We ran r2SCAN on Co₃CuNi₄ (P2/m) (remark: doubtful: it includes the strain energy of another functional's geometry) and found that its formation energy is 0.04 eV/atom.
We ran PBEsol on silver zinc tin sulfide (Ag₂ZnSnS₄) (P4̄2c) and found that its formation energy is -0.39 eV/atom.
We ran SevenNet-0 (machine-learned potential) on Y₅Ge₂O₁₂ (C2/m) and found that its formation energy is -2.94 eV/atom.
When CoAsO₄ (C2/m) is calculated with r²SCAN+rVV10, the formation energy is -1.34 eV/atom.
We ran LDA on LiC₂N₃ (Cmcm) and found that its formation energy is -0.20 eV/atom.
When Mg2ZnS2Te (Cmc21) is calculated with PBEsol, the formation energy is -1.02 eV/atom.
We ran MACE-MPA-0 (machine-learned potential) on Ti2NiAl3 (Cmmm) and found that its formation energy is -0.47 eV/atom.
When In2HgTe2 (P21/m) is calculated with HSE06 (remark: doubtful: it includes the strain energy of another functional's geometry), the formation energy is -0.24 eV/atom.
When LiHf₃O₆ (Cm) is calculated with r2SCAN, the formation energy is -3.45 eV/atom.
When Ti₄Ru₂NiAl₉ (P4mm) is calculated with HSE06, the formation energy is -0.48 eV/atom.
When Al₅PtNi₂ (I4/mmm) is calculated with RPA@PBEsol (remark: doubtful: it includes the strain energy of another functional's geometry), the formation energy is -0.55 eV/atom.
We ran PBEsol on HfHgGa₂ (P4/mmm) and found that its formation energy is -0.32 eV/atom.
When Mo3Al4 (I4/mmm) is calculated with LDA (remark: doubtful: it includes the strain energy of another functional's geometry), the formation energy is -0.18 eV/atom.
When Ru₄RhNi (P3m1) is calculated with AM05 (remark: doubtful: it includes the strain energy of another functional's geometry), the formation energy is 0.07 eV/atom.
We ran PBEsol on LiCu₂SbSe₄ (I4̄2m) and found that its formation energy is -0.34 eV/atom.
When Hf₃Se₄Te₂ (C2/m) is calculated with vdW-DF-cx (remark: doubtful: it includes the strain energy of another functional's geometry), the formation energy is -1.20 eV/atom.